Relaxed structures from a DFT study of the gas-phase abstraction TiCpCl3 + GeH3 → TiCpCl2 + GeH3Cl

They can include metastable forms and fragments. Learned potentials proposed many of the starting structures.

The products' complex (5 C, 3 Cl, 1 Ge, 8 H and 1 Ti atoms, doublet), relaxed in ωB97X-D3(BJ):
18
pbc="F F F"
Ti -0.071 -0.248 -0.503
C -0.695 1.737 0.542
H -0.144 2.078 1.418
C -1.814 0.85 0.546
H -2.281 0.407 1.426
C -2.197 0.634 -0.799
H -2.988 -0.032 -1.14
C -1.31 1.369 -1.632
H -1.311 1.374 -2.723
C -0.398 2.064 -0.8
H 0.438 2.675 -1.139
Cl 0.664 -0.994 1.82
Cl 2.158 0.007 -1.053
Cl -0.696 -2.292 -1.233
Ge 2.44 -2.231 1.342
H 3.632 -1.287 1.375
H 2.136 -2.913 0.02
H 2.436 -3.197 2.533

The reactants' complex (5 C, 3 Cl, 1 Ge, 8 H and 1 Ti atoms, doublet), relaxed in ωB97X-D3(BJ):
18
pbc="F F F"
Ti 0.261 -0.655 1.049
C 2.079 0.805 1.146
H 2.761 0.744 1.992
C 0.893 1.576 1.087
H 0.499 2.208 1.883
C 0.271 1.332 -0.167
H -0.68 1.744 -0.499
C 1.061 0.396 -0.87
H 0.824 -0.04 -1.839
C 2.173 0.058 -0.053
H 2.936 -0.684 -0.289
Cl 1.053 -1.414 2.965
Cl -1.843 -0.16 1.526
Cl 0.109 -2.471 -0.202
Ge -2.996 -1.103 -1.654
H -1.839 -0.129 -1.964
H -4.225 -0.303 -1.179
H -3.336 -1.904 -2.93
